First-principles data

α-Al₂O₃, calcium incorporated on the aluminum sublattice (Ca_Al)
functional: r²SCAN with HSE06 band edges + a polaron self-interaction correction
remark: such peaks were too low in GaN; this method missed its lab check on levels
emission peak if radiative (electron capture at charge 0): 4.69 eV

SiBr₂CH₃ bound to the Si-terminated (210) face of TiSi (unit cell with b < c < a)
functional: RPBE//rev-vdW-DF2
remark: the same calculation in rev-vdW-DF2 missed its lab check
formation energy (against CH4(g), SiH4(g), HBr(g) and H2(g)): -1.68 eV

hexagonal Os (P6₃/mmc), freestanding 4.97 nm thick membrane with (0001) surface orientation, made, 23-layer slab
functional: r²SCAN
relaxed interlayer spacing (layers 1 and 2 from the top): 2.077 Å
relaxed interlayer spacing (layers 2 and 3 from the top): 2.159 Å
relaxed interlayer spacing (layers 3 and 4 from the top): 2.180 Å

shorted capacitor of polar (Pca21) Hf0.5Zr0.5O2 (001) on W(110) and under Mo(110), 8 cation planes thick, ordered alloy, bcc W and bcc Mo strained to fit the film, abrupt single-domain model, polarization counted from cubic fluorite, polarized away from the top interface, at the interface that the polarization points toward
functional: r²SCAN+rVV10
remark: not checked against measurements
distance from the film's outermost cations to the electrode's first plane: 2.56 Å
buckling of the electrode's first plane: 0.34 Å
Bader charge of the nearer half of the electrode: -0.08 e/nm²
mean Bader charge of the film's outermost O: -1.26 e
greatest height of the film's O beyond its outermost cations: 0.91 Å

gas-phase dissociative ionization e⁻ + Zr(OtBu)2 → Zr(OtBu)⁺ + OtBu + 2 e⁻
functional: B2GP-PLYP-D3(BJ)//ωB97X-D3(BJ)
remark: not checked against measurements
thermochemical threshold energy at 0 K: 10.86 eV

gas-phase reaction Lu(OEt)3 → Lu(OEt)2 + OEt
functional: PBE0-D3(BJ)
remark: not checked against measurements
bond dissociation enthalpy at 298 K: 417.0 kJ/mol
reaction entropy at 298 K and 1 bar: 153 J/(mol K)

the aqueous equilibrium [TaF2(OH)4]⁻ ⇌ [TaOF2(OH)3]²⁻ + H⁺
functional: ωB97M-V/SMD//B3LYP-D4 with no outer waters and a literature proton hydration energy
remark: this method missed its lab check; the method's mean absolute error on like measurements is 4.1 log units
pKa at 25 °C: 9.9
standard Gibbs energy of reaction at 25 °C: 56.4 kJ/mol

amorphous In-Ga-Zn oxide (In:Ga:Zn = 5:1:6), O atom (bonded to 2 In and 1 Ga; 3.05 Å from the defect) at an O vacancy (charge 0; the missing O was bonded to 3 In; nearest metals In at 1.3 Å, In at 2.2 Å, In at 3.0 Å, Zn at 3.3 Å and In at 3.3 Å)
functional: LAK on r²SCAN geometries
remark: such values missed their lab check; a learned potential made the glass; includes a lasting rearrangement of the glass
quadrupole coupling C_Q of ¹⁷O: 5.54 MHz

clean Ru(0001), reaction [CHO2]* + Hf(NMe2)4 → NMe2* + [CHO2]Hf(NMe2)3* (Hf(NMe2)4 = tetrakis(dimethylamido)hafnium) at a full inhibitor layer of HCOOH (bound by HCOOH → CHO2* + ½ H2; 7.6 per nm²), surface cell area 1.57 nm²
functional: rev-vdW-DF2//r²SCAN+rVV10
remark: not checked against measurements; an inhibitor lifts off the surface, over an unknown barrier; includes a rearrangement of the surface
transition-state energy (relative to the separated reactants): 1.52 eV
activation barrier (from the adsorbed state): 2.32 eV

an antiparallel bilayer of MoSe2 on WSe2 in AbA CbC stacking, sites lettered from the bottom, anions in capitals, strained to a common lattice, in an applied vertical field D/ε0, positive upward, atoms held fixed
functional: HSE06 on r²SCAN+rVV10 geometries
remark: not checked against measurements
out-of-plane electronic polarizability per area over ε0 (slope of the potential step against the field): 11.02 Å

gaseous AlO2⁺, singlet, rearranged, cation of: aluminium dioxide
functional: ωB97X-D3(BJ)
remark: a ground state's spin is unsure
Hirshfeld charge on the Al atom: 1.05 e
Hirshfeld charge on each O atom: -0.02 e

Al(CH3)3Br adsorbed on Al-terminated Al3Ta(110)
functional: r²SCAN+rVV10//rev-vdW-DF2
remark: the same calculation in rev-vdW-DF2 missed its lab check
formation energy (against Al(s), HBr(g), CH4(g) and H2(g)): -0.37 eV

bare W(110), reaction Mo(PhEt)2 → C16H19Mo* + H* (by C-H scission; Mo(PhEt)2 = bis(ethylbenzene)molybdenum) at a full inhibitor layer of bis(dimethylamino)dimethylsilane (bound by SiMe2(NMe2)2 → SiC4H12N* + C2H6N*; 1.3 per nm²), less one molecule per cell,, 1.48 nm² cell, gas at 10 Pa
functional: transition-state theory on r²SCAN+rVV10
remark: not checked against measurements; with estimated vibrations
log10 of the reverse rate constant in s⁻¹ (250 °C): 2.7

cubic AlRh (Pm3̄m), freestanding 2.95 nm thick membrane with (110) surface orientation, made, 14-layer slab
functional: PBEsol on rescaled r²SCAN geometries
remark: this method missed its lab check on elements' work functions
work function: 4.98 eV

aqueous [Cu(H2NSO3)(H2O)3], roughly tetrahedral, singlet, ligand bound by 1 amide N; ligand, in any protonation state: sulfamate
functional: B3LYP-D4/C-PCM with no outer waters
highest harmonic wavenumber: 3824 cm-1

substitutional chlorine impurity (Cl_O) in amorphous In-Ga-Zn-O of composition In:Ga:Zn = 1:3:6, site mean, EF set to the CBM, μ values = ½E(Cl₂) and ½E(O₂)
functional: HSE06
remark: a learned potential made the glass; not checked against measurements; some of its traps are shallow in r2SCAN, and may ionise in a larger cell
formation energy (charge -1): 2.53 eV

Co at the Cu(111)/Ta₂N(0001) coincidence interface (trigonal Ta₂N, Ta-terminated), area per solute 0.72 nm², supercell with 13:9 surface cells, rotation angle 13.9°, in-plane strains in Ta₂N of -1.2% and -1.2%
functional: RPBE
remark: the same calculation in r2SCAN missed its lab check; an idealized interface, with no sites tried inside the Ta2N; the conductor would break within itself first
Rice-Wang change in the work of separation per solute atom (negative if embrittling) (solute on the Ta2N fracture surface): -0.08 eV

hexagonal B₂Ti
functional: r²SCAN+rVV10//rev-vdW-DF2
remark: not checked against measurements
harmonic enthalpy of formation at 298 K: -1.141 eV/atom

gas-phase reaction GaMe3(PMe3) → GaMe3 + PMe3
functional: PBE0-D3(BJ)
remark: this method missed its lab check
bond dissociation enthalpy at 298 K: 78.9 kJ/mol
reaction entropy at 298 K and 1 bar: 156 J/(mol K)

the reaction CHCCHC* → CCHC* + CH* on Ir(111)
functional: harmonic transition-state theory on rev-vdW-DF2
remark: this method missed its lab check on barriers; a much lower path may exist
log10 of the forward rate constant in s⁻¹ (200 °C): -0.5
log10 of the forward rate constant in s⁻¹ (300 °C): 1.8
log10 of the forward rate constant in s⁻¹ (400 °C): 3.4
log10 of the backward rate constant in s⁻¹ (300 °C, per site at unit coverages): 1.0

4H-CSi (P6₃mc), pair made of a hydrogen interstitial and an oxygen interstitial (Hᵢ–Oᵢ), 4H polytype, charge +1, Cs symmetry, local vibrational mode: the 5th highest of 7
functional: r²SCAN
remark: may lie within the host's longitudinal optical band
harmonic wavenumber: 966 cm-1

bare C54-TiSi2(001), surface Ti atom (bonded to 7 Si, and to N of the adsorbate; 0.2 Å above the adsorbate-free surface's top heavy atom) beside intact adsorbed SiMe3(NMe2), coverage 0.64 per nm²
functional: RPBE ΔSCF on r²SCAN+rVV10 geometries
remark: its lab check passed, but had no case like this; the thin slab distorts; the surface is metastable, as it has a lower form; a bond of the surface opens
core-level Ti 2p3/2 binding-energy shift (relative to the substrate's own line): 0.72 eV

nitrogen-doped 3C-SiC (F-43m) with [N_C] = 4.5×10²⁰ cm⁻³ (0.926% of that sublattice), neutral dopants in a periodic supercell, undoped r2SCAN lattice parameters, without SOC
functional: TASK on r²SCAN geometries
remark: not checked against measurements
dopant scattering potential for electrons (rms matrix element times cell volume, between states 1.44 Å⁻¹ apart and 0.00 eV from the band edge): 46 eV Å³

amorphous In-Ga mixed oxide with a molar In-to-Ga ratio of 3:1, O atom (neighbours In at 1.99 Å (which has 5 O), In at 2.06 Å (5 O), In at 2.17 Å (6 O)), sample 4, generated by quenching, no defect introduced, smeared by 1 eV, energy axis anchored to the peak position measured for ZnO
functional: r²SCAN with a full core hole
remark: not checked against measurements; a learned potential made the glass
peak cross-section of the O K-edge absorption (1st of 2 peaks): 0.90 Mb
peak cross-section of the O K-edge absorption (2nd of 2 peaks): 0.87 Mb

orthorhombic Hf0.5Zr0.5O2 between TiN(111) electrodes with 5.6 more O per nm², Ti atom (bonded to 3 N at 2.06 to 2.13 Å, 1 C at 2.08 Å and 2 O at 2.14 to 2.23 Å; bonded to the added C; in the electrode's outer plane that the polarization points towards) at C on O's site (1.4 Å outside the electrode's outer plane that the polarization points towards) in a stack
functional: r²SCAN ΔSCF
remark: atoms' shifts narrowly missed their lab check; one small model of the interface; the oxide has a head-to-head domain wall
core-level Ti 2p binding-energy shift (relative to the same atom without the defect): -0.08 eV

α-cristobalite SiO2(101) with 4.9 single silanols per nm², C atom (in C9H23HfN2O; bonded to 3 H and N; 3.0 Å above the adsorbate-free surface's top heavy atom) of the adsorbed product of the step O-Hf(NEtMe)3* + iPrOH → O-Hf(NEtMe)2(OiPr)* + HNEtMe (earlier: Hf(NEtMe)4 binds at O-H and loses NEtMe as HNEtMe), coverage 0.61 per nm²
functional: r²SCAN on r²SCAN+rVV10 geometries
remark: the product may have lower forms
Bader charge of C (ground state): 0.36 e
Bader charge of C (with the core hole, counting its charge): -0.76 e
adsorbate's gain of Bader electrons with the core hole (which overstates the charge transfer): 0.09

bare Co(0001), reaction Ru(tmm)(CO)3 → C7H5O3Ru* + H* (by C-H scission; Ru(tmm)(CO)3 = tricarbonyl(trimethylenemethane)ruthenium) at a full inhibitor layer of acetic acid (bound by AcOH → C2H3O2* + ½ H2; 6.8 per nm²), less one molecule per cell,, 1.47 nm² cell, gas at 10 Pa
functional: transition-state theory on optB88-vdW//r²SCAN+rVV10
remark: not checked against measurements; an unconfirmed saddle; assumes that the H is carried off; the inhibitors move aside, over an unknown barrier; the top may be a constrained point on the way into the layer; with estimated vibrations
log10 of the net rate per site in s⁻¹, ignoring competing reactions (150 °C): -11.0
log10 of the net rate per site in s⁻¹, ignoring competing reactions (250 °C): -9.2
log10 of the net rate per site in s⁻¹, ignoring competing reactions (350 °C): -7.9

anatase cell of 12 TiO₂ units in which aluminum replaces 2 of the titanium atoms and 1 oxygen atom is missing, one quasirandom arrangement, vanishing stress tensor, sp. gr. P1
functional: r²SCAN+rVV10
remark: not checked against measurements
effective coordination number of Al: 5.5
largest displacement of Al from its ideal site: 0.38 Å
largest displacement of O from its ideal site: 1.03 Å

single O adatom on clean tetragonal W₂N(001) (β-Mo₂N structure)
functional: transition-state theory on r²SCAN+rVV10 with rev-vdW-DF2's prefactor
remark: this method missed its lab check on barriers; the slab's magnetism may be an artefact; the surface is metastable, as it has a lower form
rate per path of hopping in the easiest direction (25 °C): 470 s⁻¹
rate per path of hopping in the easiest direction (100 °C): 46000 s⁻¹
rate per path of hopping in the easiest direction (250 °C): 9e+06 s⁻¹
rate per path of hopping in the easiest direction (400 °C): 1.7e+08 s⁻¹

gaseous isobutane, C atom (bonded to H and 3 C), isolated molecule
functional: r²SCAN on r²SCAN+rVV10 geometries
Bader charge of C (ground state): 0.10 e
Bader charge of C (with the core hole, counting its charge): -1.05 e

gaseous GeH3(vinyl), name: vinylgermane
functional: ωB97M-V//ωB97X-D3(BJ)
C 2p share of the orbital emptied by vertical ionization: 85 %
H 1s share of the orbital emptied by vertical ionization: 10 %
root-mean-square radius of the orbital emptied by vertical ionization: 1.6 Å

the gas-phase dissociation TiCl3(OCH2CF3) → TiCl2(OCH2CF3) + Cl
functional: ωB97M-V//ωB97X-D3(BJ)
remark: not checked against measurements
bond dissociation energy at 0 K: 3.73 eV